We ran PBE+D3(BJ) on ReSSe in P-6m2, hexagonal and found that its density of states within about 0.4 eV of the Fermi level is 0.769 states/eV per atom.

When vanadium substituting for Cr in A15 Cr3Ge (doped with 4.17% vanadium) is calculated with r²SCAN+rVV10, the density of states within about 0.4 eV of the Fermi level is 0.698 states/eV per atom.

We ran DFT (PBEsol) on a neutral Ti vacancy (site 1 of 4) in Ti2NbCN2 in Amm2 (24-atom cell) (remark: doubtful: it relaxed to a cell whose proportions differ from the given one's by over 8%) and found that its density of states within about 0.4 eV of the Fermi level is 0.331 states/eV per atom.

We ran LAK on pyrite-type palladium disulfide (remark: doubtful: the average over energy may be far from the value at the Fermi level itself, and can even change the other way) and found that its density of states within about 0.4 eV of the Fermi level is 0.556 states/eV per atom.

We ran LAK on Sn substituting for Al (Sn_Al) in Cr3Si-type triniobium aluminide (1 out of 8) and found that its density of states within about 0.4 eV of the Fermi level is 1.145 states/eV per atom.

We ran DFT (PBE) on a neutral missing N atom (V_N) (next to 6 Ti) in InTi2N3 in P-3m1, trigonal (periodic cell with 24 atoms) (remark: doubtful) and found that its density of states within about 0.4 eV of the Fermi level is 0.352 states/eV per atom.

When a neutral interstitial N atom (N_i) in Al4RhIr in I4/mmm, tetragonal (periodic cell with 24 atoms) is calculated with LAK, the density of states within about 0.4 eV of the Fermi level is 0.268 states/eV per atom.

When Ir substituting for Pt (Ir_Pt) in NiPtCo in P3m1, trigonal (1 out of 9) is calculated with rev-vdW-DF2, the density of states within about 0.4 eV of the Fermi level is 1.248 states/eV per atom, the spin polarisation near the Fermi level is -62.40 %, the net spin moment of the cell is 24.58 μB and the largest spin moment on one atom is 1.836 μB.